Computed values

Within r2SCAN, Ca4SrO5(101) surface (space group C2/m, No. 12) (Ca4SrO5-terminated, with Ca4SrO5 beneath) is found to have an E_surf of 0.73 J m⁻².